compound; symmetry; case; theory; remark; result
dissociation of adsorbed SiH3N(CH3)2 into adsorbed N(CH3)2 and SiH3 on the Si-terminated TaSi2(10-12) surface precovered with 11.8 silicon atoms per nm²; -; slab area 1.53 × 10⁻¹⁴ cm² per cell; optB88-vdW//rev-vdW-DF2; "the same calculation in rev-vdW-DF2 missed its lab check on clean surfaces' barriers; it binds differently on the clean surface"; TS energy shift, covered minus clean surface, gas-referenced 0.62 eV
GaAs; No. 216; vacancy on the Ga sublattice at the As core of the perfect 60° dislocation, Burgers vector 1/2⟨110⟩, line along ⟨110⟩, glide plane (111), core structure: glide set, with a 5/7 ring and a single period, one defect per 16.0 Å of line; DFT (r2SCAN); not checked against measurements; "(+1/-1) transition level above the bulk valence band maximum for the defect in bulk material 0.19 eV; (-1/-2) transition level above the bulk valence band maximum for the defect in bulk material 0.30 eV; (-2/-3) transition level above the bulk valence band maximum for the defect in bulk material 0.53 eV"
RuTi; No. 221; Os substitutional on Ti; DFT (r2SCAN); -; "QTAIM atomic charge q(Os) -0.61 e; magnetic moment on the Os atom 0 μB; defect relaxation volume -1.3 Å3; d_min(Os-Ru) 2.69 Å; d_min(Os-Ti) 2.99 Å"
atomic Cu adsorbed on Al-terminated θ-CuAl2(001) precovered with 5.5 Cu per nm²; -; slab area 1.46 × 10⁻¹⁴ cm² per cell; rev-vdW-DF2; "the surface itself rearranges; an adsorbed state may be short-lived; the layer has a lower arrangement that the search missed"; "q_Bader(ads) -1.13 e; work-function difference between the surface with and without the adsorbate -0.03 eV; highest harmonic wavenumber of the adsorbate 182 cm-1"